Simulation summary

Within r²SCAN on HSE06 geometries, H<sub>i</sub>-Mg<sub>Si</sub> in α-quartz silicon dioxide (charge 0, spin 1/2, about C1 symmetry, nucleus: O with 1 Si at 1.61 Å and 1 Mg at 1.89 Å, with the most spin) is found to have an e²qQ/h for ¹⁷O of -6.92 MHz and a N↑ − N↓ in the atom's Voronoi cell of 0.455 electrons.